Relaxed structures from a DFT study of interstitial O near the interface of amorphous Al2O3 on β-Ga2O3(-201)

They can include metastable forms and reference structures, such as a clean host or a free molecule. Learned potentials proposed many of the starting structures, and made any amorphous part.

A periodic cell (Al48Ga60O163, charge -2), relaxed in r2SCAN:
271
Lattice="10.5862 0 0 0.3246 10.5813 0 0 0 25.3893" pbc="T T T"
Al 0.46 9.914 0.004
Ga 5.975 8.664 0.114
Ga 3.694 6.617 0.226
Ga 9.874 2.224 0.338
Ga 7.815 0.134 0.399
Ga 1.714 4.201 0.464
O 3.397 4.825 0.837
O 5.465 6.914 0.763
O 7.632 9.043 0.986
O 0.983 2.637 1.069
O 0.418 5.485 1.051
O 8.419 6.133 1.119
O 4.775 9.938 1.073
O 9.593 0.437 1.151
O 6.655 1.436 1.238
O 3.891 1.896 1.247
O 6.2 4.01 1.171
O 2.619 7.67 1.259
O 10.512 8.455 1.261
O 1.843 10.399 1.275
O 8.791 3.375 1.359
Ga 6.468 5.854 2.015
Ga 8.716 7.982 2.135
Ga 3.229 9.252 2.135
Ga 2.085 1.574 2.207
Ga 4.362 3.734 2.151
Ga 1.059 7.165 2.243
Ga 9.407 4.924 2.439
Ga 5.065 0.807 2.473
Ga 7.26 2.885 2.517
Ga 10.87 10.081 2.599
O 4.952 5.304 3.136
O 7.141 7.335 3.12
O 3.277 0.334 3.235
O 2.754 3.186 3.152
O 9.922 6.686 3.232
O 7.688 4.67 3.293
O 5.529 2.499 3.38
O 2.096 5.998 3.413
O 4.302 8.152 3.382
O 1.501 8.796 3.382
O 9.3 9.382 3.403
O 6.514 10.183 3.383
O 0.652 1.044 3.468
O 8.395 1.696 3.486
O 10.543 3.898 3.528
Ga 3.796 6.476 3.985
Ga 6.001 8.506 3.975
Ga 7.834 0.049 4.064
Ga 10.03 2.238 4.129
Ga 1.671 4.334 4.09
Ga 3.114 0.481 5.1
Ga 9.78 6.866 5.117
Ga 7.589 4.823 5.15
Ga 1.384 8.911 5.237
O 4.864 0.763 5.419
Ga 5.509 2.498 5.424
O 7.269 3.09 5.502
O 9.307 5.191 5.693
O 0.881 7.23 5.715
O 3.074 9.369 5.704
O 7.735 0.176 5.879
O 1.538 4.46 5.944
O 3.685 6.559 5.878
O 8.62 8.017 5.932
O 5.871 8.647 5.851
O 10.821 10.145 5.944
O 2.086 1.697 5.987
O 9.928 2.386 5.963
O 4.296 3.762 5.988
O 6.42 5.938 5.96
Ga 6.219 10.42 6.79
Ga 8.13 2.03 6.902
Ga 4.091 8.317 6.947
Ga 9.24 9.585 6.945
Ga 0.514 1.119 7.004
Ga 2.751 3.202 7.044
Ga 10.323 4.125 6.983
Ga 4.894 5.314 6.999
Ga 1.923 6.198 6.97
Ga 7.063 7.467 6.97
O 6.248 1.686 7.198
O 9.315 0.778 7.906
O 7.433 9.255 7.92
O 4.724 9.885 7.915
O 0.955 2.902 8.005
O 8.755 3.541 7.992
O 3.13 5.001 8.008
O 0.355 5.652 8
O 5.278 7.103 7.987
O 2.516 7.766 7.95
O 1.58 0.032 8.179
O 8.105 6.396 8.204
O 10.271 8.515 8.185
O 3.818 2.159 8.285
O 5.944 4.256 8.252
Ga 3.268 0.485 8.783
Ga 5.626 2.48 8.812
Ga 7.614 4.733 8.834
Ga 9.786 6.849 8.795
Ga 1.372 8.963 8.773
O 7.124 1.444 9.43
Ga 8.995 1.021 9.784
Ga 7.287 9.414 9.787
Ga 0.773 3.037 9.888
Ga 2.999 5.127 9.89
Ga 5.153 7.251 9.878
O 0.238 1.338 10.282
O 2.486 3.458 10.429
O 6.865 7.691 10.365
O 8.98 9.84 10.364
O 4.686 5.569 10.459
O 3.043 0.62 10.627
O 3.952 8.421 10.626
O 1.206 9.098 10.625
O 5.305 2.759 10.743
O 10.233 4.255 10.695
O 7.513 4.868 10.695
O 1.826 6.341 10.651
O 9.658 7.007 10.655
O 6.028 10.414 10.67
O 8.457 1.983 11.329
Ga 6.581 1.413 11.355
Ga 1.256 0.332 11.576
Ga 10.02 8.815 11.633
Ga 3.541 2.394 11.689
Ga 0.269 5.802 11.693
Ga 7.865 6.671 11.684
Ga 2.41 7.885 11.663
Ga 4.535 9.983 11.711
Ga 5.717 4.497 11.756
Ga 8.714 3.771 11.873
O 1.915 1.842 12.604
O 8.486 8.216 12.642
O 10.605 10.386 12.593
O 4.119 3.961 12.716
O 6.301 6.12 12.677
O 2.791 9.617 12.676
O 4.574 1.128 12.755
O 9.114 5.507 12.82
O 0.655 7.574 12.771
O 7.324 0.479 12.897
O 6.963 3.485 12.856
O 1.312 4.743 12.891
O 5.602 8.907 12.898
O 3.428 6.873 12.971
Ga 9.069 1.095 13.137
O 9.74 2.819 13.194
Ga 7.302 9.362 13.404
Ga 0.899 3.06 13.483
Ga 2.981 5.177 13.48
Ga 5.13 7.261 13.492
Al 2.766 9.76 14.435
Al 4.651 1.226 14.518
Al 6.848 3.438 14.601
Al 9.107 5.519 14.641
Al 0.544 7.649 14.579
O 4.413 10.174 14.989
O 1.28 0.288 15.147
O 9.036 1.02 15.124
O 6.256 1.81 15.057
O 10.752 5.99 15.136
O 8.482 3.94 15.222
O 2.139 8.258 15.153
O 0.828 3.018 15.329
O 5.625 4.587 15.27
O 2.876 5.078 15.295
O 7.982 6.712 15.344
O 5.288 7.387 15.344
O 7.23 9.495 15.26
O 3.524 2.325 15.389
O 9.971 8.764 15.369
Al 1.871 1.735 16.042
Al 6.405 6.124 15.983
Al 7.324 0.676 16.057
Al 4.051 3.92 16.116
Al 10.478 10.392 16.081
Al 9.621 2.738 16.213
Al 5.537 9.073 16.165
Al 1.334 5.123 16.434
Al 8.45 8.322 16.411
Al 2.322 8.304 16.949
O 5.633 0.116 17.096
O 0.076 1.371 17.111
O 7.973 2.207 17.144
O 10.441 4.192 17.219
O 8.718 10.189 17.196
O 6.727 8.061 17.334
O 3.923 9.043 17.283
O 6.907 5.256 17.435
O 1.5 6.773 17.35
O 1.01 9.441 17.433
O 2.634 4.17 17.456
O 2.578 1.029 17.571
O 5.084 3.511 17.693
O 9.3 7.203 17.702
Al 4.072 0.137 17.927
Al 6.958 3.407 18.117
Al 1.031 0.401 18.265
Al 8.207 5.951 18.367
Al 3.799 4.114 18.737
Al 0.317 7.431 18.666
Al 7.793 0.585 18.751
Al 10.196 4.112 18.939
O 8.444 4.265 19.022
Al 6.627 8.29 19.098
O 6.608 1.927 19.203
O 10.693 5.756 19.563
O 2.104 7.912 19.634
O 4.349 0.45 19.68
O 4.171 5.561 19.671
O 7.48 6.827 19.721
O 4.927 8.345 19.717
O 7.547 9.659 19.67
O 9.143 0.7 19.85
O 1.158 0.174 19.942
O 0.452 2.882 19.874
O 10.297 8.589 19.913
O 3.481 2.947 20.025
Al 3.611 7.181 20.11
Al 5.2 2.067 20.295
Al 1.929 3.066 20.829
Al 1.226 9.107 20.84
Al 9.044 9.623 20.829
Al 4.409 9.714 20.797
Al 10.517 1.276 20.882
O 5.808 3.72 20.994
Al 5.025 5.298 21.348
Al 0.323 5.826 21.306
Al 7.985 6.501 21.385
O 1.658 4.657 21.682
O 9.235 5.241 21.835
O 4.09 6.867 21.799
O 2.913 9.433 21.771
O 8.642 8.039 21.912
O 10.592 10.247 21.898
O 5.382 1.477 21.992
O 1.576 1.816 21.959
O 0.909 7.325 21.997
O 6.409 6.237 22.071
O 5.547 9.319 22.082
O 9.491 2.209 22.219
O 8.141 10.565 22.287
Al 6.165 0.072 22.74
Al 5.61 3.135 22.786
O 4.293 4.417 22.788
Al 5.488 7.642 22.82
Al 8.889 3.731 22.889
Al 9.26 0.641 23.198
Al 2.646 4.745 23.181
O 7.2 3.701 23.508
Al 3.12 9.407 23.559
Al 1.751 1.703 23.681
Al 0.998 7.363 23.729
Al 8.634 8.272 23.664
O 6.924 7.949 23.977
O 3.076 0.525 24.108
O 2.074 3.389 24.159
O 2.21 6.126 24.213
O 9.883 7.025 24.216
O 4.283 8.155 24.181
O 1.538 8.946 24.242
O 0.243 1.012 24.34
O 5.285 2.408 24.423
O 9.778 4.136 24.379
O 9.423 9.711 24.368
O 6.231 10.49 24.495
O 8.27 1.649 24.653
Al 4.519 0.951 25.17
Al 6.836 2.869 25.179
Al 9.611 5.639 25.271

A periodic cell (Al48Ga60O163, charge -1, net moment 1 μB), relaxed in r2SCAN:
271
Lattice="10.5862 0 0 0.3246 10.5813 0 0 0 25.3893" pbc="T T T"
Al 0.47 9.917 0.009
Ga 5.981 8.668 0.117
Ga 3.697 6.628 0.223
Ga 9.884 2.231 0.338
Ga 7.827 0.136 0.405
Ga 1.715 4.207 0.457
O 3.397 4.834 0.833
O 5.467 6.921 0.769
O 7.63 9.054 1.003
O 0.99 2.645 1.076
O 0.419 5.491 1.051
O 8.419 6.139 1.117
O 4.78 9.942 1.082
O 9.602 0.445 1.156
O 6.66 1.433 1.243
O 3.894 1.9 1.24
O 6.204 4.009 1.165
O 2.625 7.676 1.265
O 10.515 8.466 1.269
O 1.856 10.406 1.285
O 8.799 3.376 1.361
Ga 6.473 5.861 2.012
Ga 4.362 3.74 2.129
Ga 8.715 7.99 2.143
Ga 3.235 9.258 2.143
Ga 2.094 1.578 2.211
Ga 1.061 7.172 2.238
Ga 5.076 0.8 2.446
Ga 9.411 4.93 2.43
Ga 7.268 2.888 2.504
Ga 10.869 10.086 2.6
O 4.956 5.302 3.134
O 7.142 7.341 3.13
O 2.763 3.189 3.155
O 9.925 6.693 3.225
O 3.303 0.348 3.254
O 7.69 4.677 3.282
O 5.525 2.501 3.367
O 2.093 6.006 3.414
O 4.301 8.161 3.392
O 1.501 8.806 3.39
O 9.299 9.394 3.416
O 6.499 10.206 3.425
O 0.658 1.044 3.475
O 8.389 1.703 3.497
O 10.539 3.905 3.531
Ga 3.798 6.478 3.97
Ga 6.002 8.513 3.988
Ga 7.83 0.055 4.085
Ga 10.033 2.24 4.114
Ga 1.67 4.339 4.074
Ga 3.15 0.494 5.113
Ga 7.586 4.841 5.132
Ga 9.785 6.874 5.101
Ga 1.379 8.935 5.237
Ga 5.492 2.55 5.339
O 4.881 0.824 5.537
O 7.245 3.107 5.484
O 9.304 5.201 5.683
O 0.877 7.253 5.719
O 3.065 9.396 5.72
O 7.743 0.205 5.906
O 1.524 4.465 5.935
O 3.679 6.565 5.869
O 8.623 8.021 5.912
O 5.863 8.665 5.859
O 2.074 1.697 5.973
O 9.923 2.381 5.959
O 4.288 3.778 5.978
O 6.416 5.938 5.961
O 10.813 10.156 5.985
Ga 8.167 2.063 6.857
Ga 4.101 8.315 6.916
Ga 6.245 10.462 6.893
Ga 0.516 1.125 7.001
Ga 2.723 3.217 6.999
Ga 10.309 4.149 6.977
Ga 4.883 5.324 6.991
Ga 1.919 6.212 6.956
Ga 7.062 7.476 6.953
Ga 9.225 9.574 6.951
O 6.358 1.754 7.299
O 7.458 9.2 7.906
O 4.706 9.855 7.929
O 9.264 0.805 7.971
O 0.923 2.897 7.994
O 8.734 3.569 7.968
O 3.112 5.002 7.994
O 0.354 5.663 7.996
O 5.272 7.096 7.973
O 2.525 7.766 7.951
O 1.55 0.055 8.229
O 3.74 2.158 8.246
O 8.09 6.398 8.2
O 10.267 8.521 8.199
O 5.893 4.259 8.281
Ga 3.265 0.47 8.775
Ga 5.483 2.492 8.827
Ga 7.577 4.738 8.806
Ga 9.768 6.851 8.782
Ga 1.377 8.951 8.765
O 6.326 0.767 9.216
Ga 9.126 0.961 9.836
Ga 5.164 7.281 9.844
Ga 7.277 9.512 9.781
Ga 0.777 3.054 9.858
Ga 2.982 5.148 9.865
O 0.267 1.368 10.383
O 2.476 3.473 10.421
O 4.658 5.616 10.447
O 6.852 7.762 10.365
O 9.006 9.846 10.383
O 3.129 0.625 10.642
O 10.206 4.262 10.627
O 9.649 7.014 10.65
O 3.978 8.444 10.639
O 1.236 9.1 10.627
O 8.051 2.171 10.71
O 5.282 2.792 10.718
O 7.468 4.93 10.676
O 1.811 6.34 10.656
O 6.248 10.4 11.081
Ga 1.32 0.301 11.6
Ga 10.034 8.776 11.632
Ga 6.473 1.565 11.718
Ga 3.529 2.424 11.686
Ga 8.662 3.708 11.693
Ga 5.679 4.541 11.706
Ga 0.235 5.789 11.679
Ga 7.846 6.689 11.663
Ga 2.422 7.87 11.66
Ga 4.558 9.959 11.74
O 1.95 1.822 12.626
O 8.482 8.217 12.645
O 10.685 10.306 12.62
O 4.101 3.991 12.688
O 6.303 6.092 12.691
O 2.829 9.626 12.691
O 4.668 1.227 12.796
O 6.912 3.339 12.775
O 9.097 5.447 12.774
O 0.655 7.556 12.775
O 9.705 2.623 12.875
O 1.265 4.706 12.866
O 7.513 0.527 12.956
O 3.418 6.863 12.974
O 5.583 8.896 12.984
Ga 9.232 0.932 13.37
Ga 0.818 3.022 13.405
Ga 7.302 9.401 13.371
Ga 2.931 5.167 13.467
Ga 5.124 7.228 13.518
Al 2.768 9.76 14.457
Al 4.639 1.247 14.572
Al 6.863 3.408 14.561
Al 9.119 5.513 14.594
Al 0.547 7.661 14.587
O 4.408 10.194 15
O 6.268 1.798 15.058
O 8.524 3.897 15.104
O 10.754 5.996 15.121
O 1.27 0.273 15.162
O 9.093 1.017 15.214
O 0.733 2.946 15.239
O 5.646 4.562 15.235
O 2.145 8.257 15.167
O 2.856 5.072 15.281
O 7.995 6.693 15.325
O 7.245 9.505 15.251
O 3.496 2.345 15.394
O 5.293 7.362 15.367
O 9.978 8.774 15.395
Al 1.836 1.739 16.038
Al 6.423 6.092 15.961
Al 7.299 0.675 16.109
Al 4.045 3.93 16.115
Al 9.629 2.743 16.22
Al 5.553 9.064 16.167
Al 10.491 10.37 16.182
Al 1.341 5.17 16.447
Al 8.45 8.306 16.409
Al 2.334 8.318 16.97
O 5.644 0.126 17.086
O 0.112 1.395 17.146
O 7.976 2.252 17.103
O 10.466 4.192 17.196
O 8.722 10.205 17.231
O 6.747 8.078 17.338
O 3.94 9.049 17.282
O 6.934 5.246 17.416
O 1.497 6.792 17.35
O 2.638 4.195 17.452
O 1.03 9.464 17.461
O 2.601 1.041 17.563
O 5.088 3.523 17.679
O 9.309 7.2 17.701
Al 4.087 0.141 17.927
Al 6.97 3.409 18.108
Al 1.074 0.43 18.297
Al 8.221 5.945 18.368
Al 3.806 4.118 18.736
Al 0.322 7.427 18.684
Al 7.798 0.557 18.804
Al 10.218 4.105 18.927
O 8.466 4.258 19.007
Al 6.636 8.279 19.108
O 6.62 1.919 19.184
O 10.707 5.75 19.559
O 2.113 7.91 19.627
O 4.365 0.446 19.676
O 4.18 5.562 19.67
O 7.489 6.813 19.721
O 4.935 8.34 19.717
O 7.552 9.643 19.697
O 9.155 0.692 19.874
O 0.47 2.875 19.866
O 10.305 8.586 19.921
O 1.177 0.171 19.964
O 3.49 2.941 20.015
Al 3.617 7.179 20.117
Al 5.213 2.066 20.29
Al 1.942 3.065 20.83
Al 4.421 9.711 20.8
Al 10.532 1.272 20.901
Al 1.238 9.1 20.852
Al 9.059 9.61 20.857
O 5.82 3.717 20.981
Al 5.036 5.295 21.346
Al 0.334 5.82 21.306
Al 7.994 6.495 21.39
O 1.67 4.656 21.679
O 9.247 5.237 21.832
O 4.098 6.862 21.803
O 2.926 9.424 21.772
O 8.651 8.032 21.919
O 10.605 10.238 21.913
O 5.398 1.473 21.985
O 1.582 1.818 21.962
O 0.921 7.323 21.994
O 6.417 6.233 22.073
O 5.557 9.315 22.084
O 9.501 2.205 22.226
O 8.151 10.557 22.299
Al 6.173 0.068 22.744
Al 5.62 3.132 22.778
O 4.301 4.407 22.778
Al 5.496 7.639 22.825
Al 8.899 3.729 22.89
Al 9.267 0.64 23.209
Al 2.658 4.746 23.179
O 7.208 3.7 23.501
Al 3.126 9.405 23.561
Al 1.756 1.705 23.684
Al 1.005 7.364 23.727
Al 8.641 8.274 23.671
O 6.931 7.948 23.984
O 3.08 0.524 24.105
O 2.081 3.391 24.158
O 2.216 6.127 24.212
O 9.891 7.027 24.216
O 4.289 8.154 24.186
O 1.545 8.946 24.246
O 0.25 1.014 24.346
O 5.292 2.408 24.417
O 9.783 4.136 24.382
O 9.428 9.712 24.38
O 6.23 10.489 24.498
O 8.274 1.651 24.657
Al 4.519 0.956 25.16
Al 6.841 2.871 25.17
Al 9.612 5.643 25.268

A periodic cell (Al48Ga60O163), relaxed in r2SCAN:
271
Lattice="10.5862 0 0 0.3246 10.5813 0 0 0 25.3893" pbc="T T T"
Al 0.455 9.931 0.015
Ga 5.965 8.668 0.115
Ga 3.675 6.643 0.207
Ga 9.871 2.249 0.337
Ga 7.819 0.132 0.41
Ga 1.686 4.229 0.437
O 3.375 4.843 0.823
O 5.443 6.926 0.777
O 7.598 9.063 1.033
O 0.979 2.664 1.079
O 0.396 5.509 1.066
O 4.766 9.941 1.096
O 9.583 0.459 1.172
O 3.884 1.901 1.238
O 6.2 4.005 1.167
O 8.379 6.109 1.156
O 6.647 1.418 1.271
O 2.602 7.68 1.266
O 10.475 8.481 1.3
O 1.842 10.417 1.291
O 8.803 3.365 1.413
Ga 6.448 5.861 2.008
Ga 4.337 3.745 2.089
Ga 3.205 9.263 2.143
Ga 2.077 1.585 2.207
Ga 1.031 7.172 2.228
Ga 8.687 8.012 2.176
Ga 5.071 0.775 2.422
Ga 7.265 2.873 2.49
Ga 9.365 4.933 2.478
Ga 10.832 10.095 2.615
O 4.935 5.294 3.127
O 7.122 7.331 3.14
O 2.761 3.192 3.159
O 9.884 6.705 3.248
O 3.304 0.359 3.268
O 5.507 2.504 3.352
O 7.663 4.604 3.373
O 2.07 6.02 3.41
O 4.285 8.171 3.392
O 1.48 8.813 3.382
O 0.635 1.056 3.467
O 9.252 9.433 3.459
O 6.467 10.234 3.511
O 8.325 1.747 3.617
O 10.523 3.917 3.551
Ga 3.778 6.485 3.94
Ga 1.657 4.349 4.049
Ga 5.988 8.508 3.977
Ga 10.023 2.247 4.122
Ga 7.798 0.085 4.185
Ga 3.148 0.491 5.118
Ga 9.733 6.883 5.12
Ga 5.377 2.598 5.221
Ga 7.559 4.73 5.223
Ga 1.355 8.932 5.222
O 4.856 0.896 5.656
O 9.266 5.202 5.709
O 0.838 7.257 5.72
O 3.047 9.394 5.712
O 7.069 3.046 5.806
O 2.044 1.704 5.929
O 1.496 4.492 5.916
O 6.407 5.934 5.94
O 3.658 6.586 5.851
O 8.593 8.057 5.949
O 5.857 8.654 5.863
O 10.776 10.154 5.938
O 7.655 0.284 6.039
O 9.906 2.392 5.966
O 4.226 3.804 5.96
Ga 4.847 5.37 6.935
Ga 4.047 8.303 6.93
Ga 6.184 10.331 6.859
Ga 0.54 1.102 6.985
Ga 8.255 2.051 6.97
Ga 2.641 3.246 6.952
Ga 10.325 4.175 6.977
Ga 1.892 6.229 6.951
Ga 7.056 7.448 6.969
Ga 9.239 9.589 7
O 4.658 9.809 7.942
O 9.466 0.743 7.983
O 5.911 1.299 8.009
O 0.918 2.916 7.979
O 8.819 3.623 8
O 3.113 5.025 7.987
O 0.367 5.674 8.007
O 5.275 7.105 7.963
O 2.505 7.752 7.958
O 7.443 9.231 7.978
O 1.572 0.022 8.193
O 5.896 4.311 8.199
O 8.079 6.394 8.219
O 10.266 8.503 8.209
O 3.557 2.215 8.252
O 7.221 1.651 8.512
Ga 3.258 0.466 8.763
Ga 7.595 4.71 8.815
Ga 9.769 6.835 8.798
Ga 1.371 8.948 8.775
Ga 5.179 2.786 8.862
Ga 9.197 0.934 9.838
Ga 0.811 3.06 9.846
Ga 5.181 7.26 9.836
Ga 7.351 9.389 9.846
Ga 2.975 5.185 9.861
O 0.33 1.371 10.389
O 2.505 3.502 10.43
O 4.684 5.588 10.426
O 6.872 7.7 10.406
O 9.05 9.822 10.389
O 5.884 0.008 10.634
O 3.142 0.646 10.623
O 10.244 4.259 10.641
O 4.019 8.454 10.611
O 1.259 9.104 10.63
O 5.294 2.798 10.694
O 7.482 4.887 10.676
O 1.83 6.373 10.658
O 9.669 6.999 10.66
O 8.15 2.105 10.797
Ga 1.359 0.304 11.617
Ga 4.656 10.003 11.629
Ga 6.516 1.544 11.661
Ga 3.54 2.435 11.699
Ga 8.707 3.691 11.706
Ga 5.712 4.55 11.736
Ga 0.275 5.786 11.69
Ga 7.899 6.65 11.695
Ga 2.465 7.9 11.662
Ga 10.088 8.762 11.657
O 1.997 1.823 12.649
O 10.709 10.314 12.618
O 4.742 1.191 12.723
O 4.138 3.984 12.693
O 6.335 6.097 12.699
O 8.534 8.192 12.654
O 2.879 9.629 12.664
O 6.929 3.325 12.762
O 9.123 5.432 12.778
O 0.688 7.554 12.78
O 5.689 8.931 12.837
O 7.522 0.462 12.876
O 9.747 2.627 12.901
O 1.316 4.709 12.865
O 3.472 6.872 12.945
Ga 9.227 0.936 13.343
Ga 0.859 3.029 13.421
Ga 7.377 9.361 13.422
Ga 2.979 5.184 13.473
Ga 5.169 7.293 13.467
Al 2.795 9.751 14.435
Al 4.677 1.222 14.526
Al 6.886 3.398 14.554
Al 9.139 5.506 14.605
Al 0.565 7.653 14.595
O 4.453 10.165 14.945
O 6.3 1.775 15.017
O 1.303 0.27 15.147
O 8.544 3.889 15.096
O 0.191 5.985 15.116
O 9.096 1 15.191
O 5.667 4.552 15.22
O 2.167 8.251 15.153
O 0.77 2.955 15.251
O 2.891 5.074 15.281
O 8.015 6.693 15.316
O 5.334 7.387 15.313
O 7.268 9.498 15.262
O 3.535 2.323 15.361
O 9.992 8.768 15.393
Al 6.436 6.092 15.935
Al 1.87 1.732 16.025
Al 7.317 0.681 16.113
Al 4.07 3.912 16.102
Al 9.646 2.741 16.221
Al 5.565 9.063 16.165
Al 10.509 10.368 16.168
Al 1.357 5.154 16.445
Al 8.466 8.306 16.427
Al 2.345 8.314 16.959
O 5.651 0.131 17.069
O 0.116 1.385 17.13
O 7.979 2.255 17.083
O 10.468 4.189 17.195
O 8.729 10.203 17.234
O 1.51 6.786 17.344
O 6.748 8.075 17.335
O 3.952 9.052 17.26
O 2.643 4.164 17.433
O 6.937 5.25 17.398
O 1.045 9.463 17.449
O 2.614 1.041 17.556
O 5.095 3.519 17.669
O 9.315 7.196 17.703
Al 4.099 0.142 17.922
Al 6.974 3.406 18.098
Al 1.083 0.429 18.287
Al 8.218 5.942 18.364
Al 3.806 4.107 18.725
Al 0.331 7.42 18.687
Al 7.792 0.543 18.811
Al 10.212 4.101 18.925
O 8.46 4.254 19
Al 6.626 8.268 19.109
O 6.619 1.913 19.174
O 10.702 5.744 19.558
O 2.101 7.901 19.628
O 4.367 0.437 19.673
O 4.171 5.553 19.663
O 7.483 6.805 19.72
O 4.922 8.332 19.713
O 7.542 9.632 19.7
O 9.14 0.685 19.887
O 0.461 2.868 19.862
O 10.299 8.582 19.92
O 1.166 0.169 19.957
O 3.486 2.932 20.006
Al 3.606 7.168 20.113
Al 5.212 2.059 20.284
Al 1.937 3.058 20.822
Al 1.228 9.1 20.849
Al 4.409 9.704 20.797
Al 10.524 1.269 20.899
Al 9.052 9.601 20.858
O 5.813 3.712 20.977
Al 5.028 5.29 21.34
Al 0.326 5.814 21.305
Al 7.986 6.488 21.391
O 1.663 4.65 21.671
O 9.24 5.231 21.842
O 4.085 6.854 21.801
O 2.911 9.42 21.77
O 8.642 8.026 21.922
O 10.597 10.235 21.919
O 5.391 1.468 21.983
O 1.57 1.814 21.957
O 0.902 7.316 22.002
O 6.407 6.231 22.073
O 5.541 9.309 22.087
O 9.491 2.204 22.236
O 8.139 10.545 22.312
Al 6.158 0.061 22.745
Al 5.607 3.129 22.768
O 4.291 4.404 22.774
Al 5.481 7.633 22.822
Al 8.889 3.729 22.896
Al 9.256 0.637 23.208
Al 2.647 4.748 23.17
O 7.193 3.7 23.498
Al 3.1 9.4 23.558
Al 1.736 1.707 23.679
Al 0.975 7.359 23.733
Al 8.623 8.278 23.671
O 6.915 7.949 23.991
O 3.055 0.52 24.105
O 2.061 3.394 24.151
O 2.19 6.12 24.216
O 9.861 7.027 24.24
O 4.266 8.149 24.188
O 1.52 8.942 24.258
O 0.232 1.018 24.355
O 5.273 2.41 24.415
O 9.752 4.126 24.414
O 9.406 9.717 24.398
O 6.207 10.489 24.503
O 8.252 1.66 24.677
Al 4.493 0.961 25.146
Al 6.823 2.874 25.151
Al 9.58 5.642 25.294
